DFT results

1. AlPSSe3 (space group P1): PET-OMAD-S (machine-learned potential) min. optical phonon freq. at Γ (imag. as negative) 50.87 1/cm
2. AuAlTe2 (space group I-42d): DFT (PBEsol) computed band gap 0.25 eV
3. BAl2InN3P (space group Amm2): AM05 E_form -0.70 eV/atom
4. rhombohedral KNbO3 (space group R3m), uniaxial ε_[1-100] = +1.5%, ε⊥ = 0: r2SCAN meta-GGA εs 29.9; vs lab value: unstrained KNbO3 (Amm2): static permittivity = 700 (293 K, approximate value)
5. Ta2Mo3Ni (space group R-3m): EAM (force field) (remark: doubtful: it relaxed to a cell whose proportions differ from the given one's by over 8%) G_VRH 69.63 GPa, modulus of elasticity (Hill average) 186.3 GPa, C11 283.1 GPa, C12 136.4 GPa, C13 149.7 GPa, C33 287.0 GPa
6. Pb3Sn2S4Se (space group R3m), +1.6% biaxial strain in the (0001) plane: HISS computed band gap 0.35 eV
7. Al4AsSb3 (space group Amm2), at 1 GPa: r2SCAN meta-GGA min. optical phonon freq. at Γ (imag. as negative) 53.16 1/cm, direction-averaged lattice contribution to the thermal conductivity at room temperature 41.09 W/m-K, average lattice thermal conductivity of the isotopically pure crystal at room temperature 42.12 W/m-K
8. C40 TiSi2 (space group P6222): rSCAN average DOS within approximately ±0.2 eV of the Fermi level 0.387 states/eV per atom
9. La2Ir2Ni (space group Immm): PET-OMat-S (machine-learned potential) min. optical phonon freq. at Γ (imag. as negative) 60.50 1/cm
10. BeCdSn2SbAs3 (space group Cm), -3.6% (001) biaxial strain: HISS computed band gap 0.42 eV
11. TaVSi (space group Imma): DFT (PBEsol) polycrystalline longitudinal sound velocity 5.978 km/s, aggregate shear-wave velocity VS 3.262 km/s, ΘD (elastic) 448.9 K
12. MoTaSnSe6 (space group P3m1): r2SCAN+rVV10 average DOS within approximately ±0.2 eV of the Fermi level 0.368 states/eV per atom